DFT results

Calculations on N on O's site in monoclinic ZrO2 in P21/c (charge 0, spin 1/2, on the O site with 3 Zr at a mean 2.09 Å, about C1 symmetry, nucleus: Zr with 6 O at 2.04 to 2.27 Å and 1 N at 2.20 Å, 2.2 Å from the atom with the most spin) with hybrid DFT (HSE06) (remark: this charge is never the stable one; the isotropic part is numerically unsure by about 3 MHz; the isotropic part lacks core polarization) yield a ⁹¹Zr hyperfine interaction tensor eigenvalue closest to zero of 8.60 MHz, a zirconium-91 principal hyperfine coupling (intermediate in magnitude) of 9.69 MHz and an A(⁹¹Zr) principal value (largest in magnitude) of 10.8 MHz.
With hybrid DFT (HSE06), we obtain for a vacant hafnium site in HfZrO4 in Pc (polar orthorhombic phase, Hf and Zr in alternate (001) planes, charge -1, spin 1/2, about C1 symmetry, nucleus: Zr with 7 O at 1.98 to 2.29 Å, 4.63 Å from the atom with the most spin) (remark: the state is in doubt; the isotropic part is numerically unsure by about 3 MHz; the isotropic part lacks core polarization) a ⁹¹Zr hyperfine interaction tensor eigenvalue closest to zero of 0.47 MHz, a zirconium-91 principal hyperfine coupling (intermediate in magnitude) of 0.52 MHz and an A(⁹¹Zr) principal value (largest in magnitude) of -1.41 MHz.